Computed values

| Formula | Space group | System | Method | Result |
|---|---|---|---|---|
| monoclinic Sc<sub>2</sub>Au<sub>2</sub>Ag<sub>3</sub> | C2/m, #12 | in the Sc<sub>2</sub>Au<sub>2</sub>Zn<sub>3</sub> lattice | r2SCAN meta-GGA | mean nearest-neighbour distance 2.621 Å; mean distance between the Ag site and its first-shell neighbors 2.678 Å |
| Au₄TeSeS₆ | #1 | - | DFT-LDA | theoretical min. direct gap 1.068 eV |
| tetragonal Sr<sub>2</sub>RhH<sub>5</sub> | I4mm, #107 | - | DFT (PBEsol) | heat of formation -0.62 eV/atom |
| cubic Cu<sub>3</sub>IrGa<sub>8</sub> | Pm-3m, #221 | - | r2SCAN+SOC | volume 16.1 Å^3/atom |